Simulation summary

According to GGA-PBEsol, BaAg2SiS3Se [P1, triclinic] has a lowest zone-center optical phonon frequency (negative if imaginary) of 39.72 1/cm.
According to r²SCAN, MgCdO2 [R3m] has a lowest zone-center optical phonon frequency (negative if imaginary) of 89.27 1/cm, a κ_l,avg (300 K) of 24.77 W/m·K, a phonon thermal conductivity perpendicular to the c-axis at 300 K of 29.22 W/m·K, a c-axis κ_lat at 300 K of 15.88 W/m·K and a mean κ_lat of the monoisotopic crystal at T = 300 K of 26.44 W/m·K.